We ran AM05 on Mn substituting for V in VNi3Se4 [P-43m] (1 in 4) (remark: doubtful: it includes the strain energy of another functional's geometry) and found that its substitution energy E_sub is 1.1 eV.
We ran LMBJ on neutral antisite Mg on the Zn sublattice (site 4 of 4) in Zn4Cd2MgTe7 [R3m, #160] (42-site supercell) and found that its calculated maximum gap around the Fermi energy is 2.012 eV and its calculated energy of the lowest unoccupied state relative to the highest occupied state is 2.012 eV.
We ran r2SCAN meta-GGA on Al3GaB4CN7 [P1, #1] (close dopant pair) (remark: doubtful: the cells may differ in a second way, such as a distortion that only some of them made, so their differences needn't come from the stated change) and found that its pair interaction energy (negative = attractive) is -4.198 eV.
When the (11-20) surface plane of Cd4MgSe2Te3 [R3m, #160] (6.7 Å thick film) is calculated with r2SCAN meta-GGA, the ionization energy is 5.7 eV.
We ran r2SCAN+D3(BJ) on AlZnCu4 [C2/m, #12] and found that its DOS within ~0.2 eV of E_F is 0.252 states/eV per atom.
When V2RhPt5 [Pbam] is calculated with DFT-LDA, the DOS within ~0.4 eV of E_F is 1.078 states/eV per atom, the spin polarization near the Fermi level is 55.26 % and the max. atomic spin moment m_s is 1.208 Bohr magnetons.
When the (11-20) surface plane of HgCdMg2Se4 [P3m1, #156] (8.6 Å thick film) is calculated with HSEsol, the conduction band minimum below the vacuum level is 4.0 eV.
When the (010) surface plane of Ga2PSb [Cm, #8] (8.2 Å thick film) is calculated with MACE-MPA-0+D3(BJ) (machine-learned potential), the γ_surf is 0.7 J/m2.